F_O defect in amorphous Ga2O3, mean over sites; HSE06 hybrid DFT (remark: a learned potential made the glass; not checked against measurements; a lower hop is often missed; one hop doesn't show how mobile it is); lowest F hopping barrier, q = +1: 1.39 eV